Simulation summary

Within DFT (LDA), a two-dimensional crystal of ordered Sn0.25Ge0.75I2 (R-3m, No. 166) (2 monolayers) is found to have a theoretical Eg of 1.80 eV. A two-dimensional crystal of ZrCl (R-3m, No. 166) (number of layers: 1) was studied in DFT (LDA), where its theoretical Eg equals 0.00 eV. Within DFT-PBEsol, GaAl2As3 (I-4m2, No. 119) is found to have a theoretical Eg of 1.21 eV. RhPtO4 (Pmmm) was studied in DFT (r2SCAN), where its theoretical Eg equals 0.00 eV. Within DFT-PBE, a ZrRuSi2(010) slab (Pmc21, No. 26) (film thickness 14.1 Å) is found to have a theoretical Eg of 0.00 eV. ZrTiGe2Si2 (C2, No. 5) was studied in DFT-PBE, where its theoretical Eg equals 0.00 eV. Within HSE06@PBE, Bi2TaSbO8 (Cm, No. 8) is found to have a theoretical Eg of 4.15 eV. alpha-cristobalite SiO2 was studied in HSE06@PBE, where its theoretical Eg equals 7.37 eV. Experiment gives SiO2 (amorphous, fused silica) a band gap of 8.9 eV.